First-principles data

bare (100) surface of TiC, ordered monolayer of the amine C12H27N (R-NH2 → RNH2*, R = dodecyl) by BEEF-vdW on rev-vdW-DF2 geometries (remark: not checked against measurements; a small difference, which magnifies errors) → reaction energy per added molecule (on going from 3.57 to 4.29 per nm², negative if favourable) -1.8 eV, reaction energy per added molecule (on going from 4.29 to 5.36 per nm², negative if favourable) -0.6 eV
bare (10-10) surface of AlN, ordered monolayer of the carboxylic acid C12H24O3 (R-COOH → RCOO* + H*, R = 11-hydroxyundecyl, H* on a surface anion) by rev-vdW-DF2 (remark: not checked against measurements; a small difference, which magnifies errors) → reaction energy per added molecule (on going from 2.59 to 3.24 per nm², negative if favourable) -5.6 eV, reaction energy per added molecule (on going from 3.24 to 4.32 per nm², negative if favourable) -3.6 eV
clean rutile SnO2(110), ordered monolayer of the carboxylic acid C13H10O2 (R-COOH → RCOO* + H*, R = biphenyl-4-yl, H* on a surface anion) by r²SCAN+rVV10 on rev-vdW-DF2 geometries (remark: not checked against measurements; sensitive to the slab's thickness; a small difference, which magnifies errors) → reaction energy per added molecule (on going from 2.33 to 3.11 per nm², negative if favourable) -2.7 eV
4H-SiC (0001) bearing a single OH on each uppermost Si atom, ordered monolayer of the silanetriol C11H27NO3Si (O-H* + R-Si(OH)3 → O-Si(OH)2R* + H2O, R = 11-aminoundecyl) by optB88-vdW on rev-vdW-DF2 geometries (remark: not checked against measurements; on the hexagonally stacked one of this polytype's two terraces; the silanes aren't cross-linked; a small difference, which magnifies errors) → reaction energy per added molecule (on going from 3.49 to 4.07 per nm², negative if favourable) -2.1 eV, reaction energy per added molecule (on going from 4.07 to 4.88 per nm², negative if favourable) 1.5 eV
clean Au(111), ordered monolayer of the phosphonic acid C10H6F17O3P (R-PO(OH)2 → RPO3* + H2, R = 1H,1H,2H,2H-perfluorodecyl) by BEEF-vdW on rev-vdW-DF2 geometries (remark: not checked against measurements; without the herringbone reconstruction; a small difference, which magnifies errors) → reaction energy per added molecule (on going from 2.29 to 2.75 per nm², negative if favourable) 0.4 eV, reaction energy per added molecule (on going from 2.75 to 3.43 per nm², negative if favourable) 0.7 eV
clean rutile TiO2(110), ordered monolayer of the thiol C12H23F3S (R-SH → RS* + H*, R = 12,12,12-trifluorododecyl, H* on a surface anion) by BEEF-vdW on rev-vdW-DF2 geometries (remark: not checked against measurements; sensitive to the slab's thickness; a small difference, which magnifies errors) → reaction energy per added molecule (on going from 2.61 to 3.49 per nm², negative if favourable) -0.2 eV
clean Ta(110), ordered monolayer of the carboxylic acid C13H23F3O2 (R-COOH → RCOO* + ½ H2, R = 12,12,12-trifluorododecyl) by r²SCAN+rVV10 on rev-vdW-DF2 geometries (remark: not checked against measurements; a small difference, which magnifies errors; at one density or more, a carboxylate has bent over, and binds through its carbon too) → reaction energy per added molecule (on going from 3.26 to 3.72 per nm², negative if favourable) -3.3 eV, reaction energy per added molecule (on going from 3.72 to 4.35 per nm², negative if favourable) -3.7 eV
clean Cu(110), ordered monolayer of the thiol C10H5F17S (R-SH → RS* + ½ H2, R = 1H,1H,2H,2H-perfluorodecyl) by rev-vdW-DF2 (remark: not checked against measurements; without the metal adatoms that real thiolates bind; a thicker slab binds a little more weakly; a small difference, which magnifies errors) → reaction energy per added molecule (on going from 2.79 to 3.19 per nm², negative if favourable) -1.8 eV, reaction energy per added molecule (on going from 3.19 to 3.72 per nm², negative if favourable) -1.9 eV
bare (110) surface of RuAl, ordered monolayer of the alkyne C12H5F17 (R-C≡CH → RCC* + ½ H2, R = 1H,1H,2H,2H-perfluorodecyl) by r²SCAN+rVV10 on rev-vdW-DF2 geometries (remark: not checked against measurements; r2SCAN+rVV10's magnetism here may be an artefact; a small difference, which magnifies errors) → reaction energy per added molecule (on going from 2.28 to 2.66 per nm², negative if favourable) -4.9 eV, reaction energy per added molecule (on going from 2.66 to 3.19 per nm², negative if favourable) -2.6 eV
bare tetragonal SrTiO3(001), TiO2-ended, ordered monolayer of the phosphonic acid C18H39O3P (R-PO(OH)2 → RPO3H* + H*, R = octadecyl, H* on a surface anion) by BEEF-vdW on rev-vdW-DF2 geometries (remark: not checked against measurements; a small difference, which magnifies errors) → reaction energy per added molecule (on going from 2.20 to 3.30 per nm², negative if favourable) -4.0 eV, reaction energy per added molecule (on going from 3.30 to 4.95 per nm², negative if favourable) -1.1 eV
bare Re(0001), ordered monolayer of the amine C6H7N (R-NH2 → RNH2*, R = phenyl) by rev-vdW-DF2 (remark: not checked against measurements; a small difference, which magnifies errors; at one density or more, not every molecule is bonded to the surface) → reaction energy per added molecule (on going from 4.36 to 5.08 per nm², negative if favourable) 0.1 eV
bare WC(0001), ending in W, ordered monolayer of the phosphonic acid C18H39O3P (R-PO(OH)2 → RPO3H* + ½ H2, R = octadecyl) by BEEF-vdW on rev-vdW-DF2 geometries (remark: not checked against measurements; a small difference, which magnifies errors) → reaction energy per added molecule (on going from 3.42 to 3.90 per nm², negative if favourable) -2.6 eV, reaction energy per added molecule (on going from 3.90 to 4.55 per nm², negative if favourable) -4.7 eV
clean Ni(111), ordered monolayer of the thiol C12H26S (R-SH → RS* + ½ H2, R = dodecyl) by r²SCAN+rVV10 on rev-vdW-DF2 geometries (remark: not checked against measurements; a small difference, which magnifies errors) → reaction energy per added molecule (on going from 3.85 to 4.81 per nm², negative if favourable) -2.6 eV
clean Rh(111), ordered monolayer of the carboxylic acid C12H22O2 (R-COOH → RCOO* + ½ H2, R = undec-10-enyl) by BEEF-vdW on rev-vdW-DF2 geometries (remark: not checked against measurements; a small difference, which magnifies errors) → reaction energy per added molecule (on going from 4.02 to 4.60 per nm², negative if favourable) -0.3 eV, reaction energy per added molecule (on going from 4.60 to 5.36 per nm², negative if favourable) -1.9 eV
α-Al2O3 (surface orientation (0001), no adsorbates), ordered monolayer of the carboxylic acid C12H25NO2 (R-COOH → RCOO* + H*, R = 11-aminoundecyl, H* on a surface anion) by optB88-vdW on rev-vdW-DF2 geometries (remark: not checked against measurements; a small difference, which magnifies errors) → reaction energy per added molecule (on going from 2.56 to 3.41 per nm², negative if favourable) -4.5 eV, reaction energy per added molecule (on going from 3.41 to 5.11 per nm², negative if favourable) -3.3 eV
clean Ag(111), ordered monolayer of the phosphonic acid C6H7O3P (R-PO(OH)2 → RPO3* + H2, R = phenyl) by r²SCAN+rVV10 on rev-vdW-DF2 geometries (remark: not checked against measurements; a small difference, which magnifies errors) → reaction energy per added molecule (on going from 3.47 to 3.97 per nm², negative if favourable) 0.9 eV, reaction energy per added molecule (on going from 3.97 to 4.63 per nm², negative if favourable) -0.1 eV
bare Ir(111), ordered monolayer of the carboxylic acid C7HF5O2 (R-COOH → RCOO* + ½ H2, R = pentafluorophenyl) by r²SCAN+rVV10 on rev-vdW-DF2 geometries (remark: not checked against measurements; a thicker slab probably binds a little more strongly; a small difference, which magnifies errors) → reaction energy per added molecule (on going from 2.62 to 3.14 per nm², negative if favourable) -2.2 eV, reaction energy per added molecule (on going from 3.14 to 3.93 per nm², negative if favourable) -1.7 eV
clean Pt(111), ordered monolayer of the phosphonic acid C6H7O3P (R-PO(OH)2 → RPO3H* + ½ H2, R = phenyl) by rev-vdW-DF2 (remark: not checked against measurements; a small difference, which magnifies errors) → reaction energy per added molecule (on going from 3.75 to 4.28 per nm², negative if favourable) -0.9 eV
bare Al(111), ordered monolayer of the sulfonic acid C6H6O3S (R-SO3H → RSO3* + ½ H2, R = phenyl) by BEEF-vdW on rev-vdW-DF2 geometries (remark: not checked against measurements; a thicker slab binds a little more weakly; a small difference, which magnifies errors) → reaction energy per added molecule (on going from 3.63 to 4.15 per nm², negative if favourable) -1.5 eV, reaction energy per added molecule (on going from 4.15 to 4.84 per nm², negative if favourable) -1.1 eV
bare (10-10) surface of GaN, ordered monolayer of the sulfonic acid C4H10O3S (R-SO3H → RSO3* + H*, R = butyl, H* on a surface anion) by rev-vdW-DF2 (remark: not checked against measurements; a small difference, which magnifies errors) → reaction energy per added molecule (on going from 2.43 to 3.04 per nm², negative if favourable) -4.5 eV, reaction energy per added molecule (on going from 3.04 to 4.06 per nm², negative if favourable) -2.5 eV